DFT results

We ran MACE-MPA-0 (machine-learned potential) on PtNi<sub>2</sub>CuAl<sub>4</sub> [P4mm, No. 99] and found that its ΔE<sub>f</sub> is -0.62 eV atom⁻¹.
We ran B3LYP on Pb<sub>In</sub> in LiInSi<sub>2</sub>O<sub>6</sub> pyroxene (1/4 substitution) and found that its calculated maximum gap around the Fermi energy is 2.728 eV, its calculated gap between the highest occupied and lowest unoccupied levels is 1.538 eV, its net spin magnetic moment per cell is 1 Bohr magnetons and its maximum site-projected spin moment is 0.310 Bohr magnetons.
When Se substituting for P (site 3 of 3) in In6N2P3Sb [Pm] (1 in 6) is calculated with r2SCAN+SOC, the average DOS within approximately ±0.4 eV of the Fermi level is 0.132 states/eV per atom.
We ran r²SCAN on Br substituting for Se (next to 2 Cd and 2 Hg) in MgCd2HgSe4 [Pmm2] (1 in 16) and found that its unit-cell parameter a is 4.347 angstrom, its unit-cell edge length b is 8.647 angstrom, its cell parameter along the c axis is 6.157 angstrom, its average distance from the impurity site to the 4 nearest atoms is 2.968 angstrom and its ΔV<sub>atom</sub>/V<sub>atom</sub> is 1.993 %.